ThAsS (P4/nmm, no. 129), neutral vacancy on the As sublattice (VAs), pure-element reservoirs, 24-atom supercell; GGA-PBEsol (remark: doubtful); defect formation enthalpy ΔHf 1.61 eV
SnZrScC (P-6m2, no. 187), neutral Sn self-interstitial (Sn_i), pure-element reservoirs, 32-atom supercell; HSE06 (remark: doubtful: it includes the strain energy of another functional's geometry); defect formation enthalpy ΔHf 4.23 eV
Sc2ZrCo3 (P-3m1), neutral Co-on-Zr antisite, 36-atom cell, from the pure elements; PET-OMat-S (machine-learned potential); defect formation enthalpy ΔHf 1.76 eV
MoW2 (Cmmm, no. 65), neutral vacancy on the W sublattice (VW) (next to 4 Mo and 4 W), 24-atom supercell, W-rich conditions; HSE06 (remark: doubtful: it includes the strain energy of another functional's geometry); defect formation enthalpy ΔHf 4.27 eV
GaIn2PSb2 (P3m1, no. 156), neutral Ga-on-P antisite defect (GaP), pure-element reservoirs, 24-atom supercell; LDA (remark: doubtful: it includes the strain energy of another functional's geometry); defect formation enthalpy ΔHf 1.21 eV
YbMgSn (P31m), neutral Sn vacancy (next to 3 Mg and 6 Yb), 27-atom cell, from the pure elements; GGA-PBEsol; defect formation enthalpy ΔHf 2.91 eV
Al3GaP2As2 (R3m, no. 160), neutral interstitial F (F_i), pure-element reservoirs, 32-atom supercell; HSE06 (remark: doubtful: it includes the strain energy of another functional's geometry); defect formation enthalpy ΔHf -1.50 eV
Sc8As3Te4S (R-3m), neutral As vacancy, 32-atom cell, from the pure elements; r²SCAN+SOC (remark: doubtful: it includes the strain energy of another functional's geometry); defect formation enthalpy ΔHf 4.33 eV
NbSn3TiS10 (P3m1, no. 156), neutral vacancy on the S sublattice (VS) (site 1 of 10), pure-element reservoirs, 45-atom supercell; rVV10; defect formation enthalpy ΔHf 1.40 eV
Ti2CaSrO6 (I-42m, no. 121), neutral vacancy on the O sublattice (VO) (site 2 of 2), pure-element reservoirs, 40-atom supercell; SevenNet-0 (machine-learned potential); defect formation enthalpy ΔHf 4.98 eV
ThRb2Cl2I4 (C2/m, no. 12), neutral I-on-Cl antisite defect (ICl), pure-element reservoirs, 36-atom supercell; r²SCAN; defect formation enthalpy ΔHf 1.19 eV
AuAg6In2 (C2/m), neutral In vacancy, 36-atom cell, from the pure elements; GGA-PBEsol; defect formation enthalpy ΔHf 1.34 eV
InHg2RbTe4 (I222, no. 23), neutral vacancy on the Rb sublattice (VRb), pure-element reservoirs, 32-atom supercell; GGA-PBEsol; defect formation enthalpy ΔHf 3.52 eV
Al2InSb3 (Pm, no. 6), neutral In-on-Sb antisite defect (InSb) (site 3 of 6), pure-element reservoirs, 48-atom supercell; GGA-PBEsol (remark: doubtful); defect formation enthalpy ΔHf 2.02 eV
In8CoCa2 (P4/mmm, no. 123), neutral In self-interstitial (In_i), pure-element reservoirs, 33-atom supercell; BEEF-vdW (remark: doubtful: it includes the strain energy of another functional's geometry); defect formation enthalpy ΔHf 2.03 eV
AlMoSr2O6 (Fm-3m, no. 225), neutral vacancy on the O sublattice (VO), pure-element reservoirs, 40-atom supercell; GGA-PBEsol; defect formation enthalpy ΔHf 5.73 eV
ScSbSe2Te (P1, no. 1), neutral vacancy on the Sc sublattice (VSc) (next to 6 Se), pure-element reservoirs, 30-atom supercell; rVV10; defect formation enthalpy ΔHf 5.14 eV
GaHf2C (R3m, no. 160), neutral Hf-on-Ga antisite defect (HfGa), pure-element reservoirs, 28-atom supercell; GGA-PBEsol; defect formation enthalpy ΔHf 1.82 eV
Zr4InC2S (P-6m2), neutral S vacancy, 32-atom cell, from the pure elements; MS0 (remark: doubtful: it includes the strain energy of another functional's geometry); defect formation enthalpy ΔHf 4.21 eV
Al4Ga2As3Sb3 (P3m1, no. 156), neutral vacancy on the As sublattice (VAs) (next to 4 Al), pure-element reservoirs, 48-atom supercell; vdW-DF3-opt1; defect formation enthalpy ΔHf 3.45 eV
Fe2Pt3Ni3 (F222), neutral Pt vacancy (next to 4 Fe, 6 Ni and 2 Pt), 32-atom cell, from the pure elements; r²SCAN+rVV10; defect formation enthalpy ΔHf 2.28 eV
MgSrBa2 (P4mm, no. 99), neutral vacancy on the Ba sublattice (VBa) (12-fold site), pure-element reservoirs, 32-atom supercell; rVV10 (remark: doubtful: it includes the strain energy of another functional's geometry); defect formation enthalpy ΔHf 0.99 eV
YGaAl6N8 (P-42m), neutral Al vacancy (site 1 of 3), 32-atom cell, from the pure elements; r²SCAN+D3(BJ)-ATM (remark: doubtful: it includes the strain energy of another functional's geometry); defect formation enthalpy ΔHf 7.91 eV
Ba5Bi3O (Fmmm), neutral O vacancy, 36-atom cell, from the pure elements; r²SCAN; defect formation enthalpy ΔHf 4.98 eV